| Compound | Space group | System | Theory | Result |
|---|---|---|---|---|
| Ag1 Cu2 In2 Ni1 | P3m1 | (11-20)-oriented surface, 8.8 Å film | HSE | electronic density of states near the Fermi level (within about 0.2 eV) 0.342 states/eV per atom |
| Al2 Co1 Ru2 | I4/mmm | (001)-oriented surface, 21.1 Å film | r²SCAN | electronic density of states near the Fermi level (within about 0.2 eV) 0.367 states/eV per atom; spin polarisation near the Fermi level -18.18 %; maximum local spin moment 2.397 μB; orbital contribution to the magnetic moment of the most magnetic element 0.063 μB |
| S2 Sc6 Se3 Si1 | C2/m | (010)-oriented surface, 11.2 Å film | r²SCAN | electronic density of states near the Fermi level (within about 0.2 eV) 0.582 states/eV per atom |
| CoNiAs | F-43m | (110) surface, 3.8 Å film | r²SCAN+rVV10 | electronic density of states near the Fermi level (within about 0.2 eV) 0.779 states/eV per atom |